crystal & space group & system & theory & result \\
\hline
WO$_{2}$ & P4$_{2}$/mnm & on the lattice of HfO2 & DFT (PBEsol) & nearest-neighbor distance averaged over all atoms 2.031 Å; mean distance d$_{avg}$ of the 6 nearest atoms from the W site 2.094 Å \\
InAl$_{5}$Sb$_{6}$ & P31m & - & HSE06@PBE & theoretical minimum vertical band gap 1.328 eV \\